{"compound": "zinc-blende boron monophosphide", "space_group": "F-43m", "system": "-3% uniaxial strain along [111]", "method": "DFT-PBEsol", "minimum optical phonon frequency ω_min at the Γ point (imaginary modes negative) [cm⁻¹]": 817.9, "average high-frequency dielectric constant": 9.365, "measured": "unstrained BP (zincblende, F-43m): electronic permittivity 8.6"}
{"compound": "orthorhombic GeSnSbCl", "space_group": "Amm2", "method": "DFT-PBEsol", "heat of formation [eV/atom]": -0.16}
{"compound": "monoclinic BaCa₃O₄", "space_group": "C2/m", "method": "DFT-PBEsol", "remark": "without LO-TO splitting", "highest optical phonon frequency at Γ [cm⁻¹]": 465}
{"compound": "trigonal MgCdZnO₃", "space_group": "P3m1", "system": "+2% biaxial strain in the (11-20) plane, other dimensions held", "method": "SevenNet-0 (machine-learned potential)", "strain energy Es [meV/atom]": 9.534, "avg. in-plane stress (+ = tension) [GPa]": 6.544}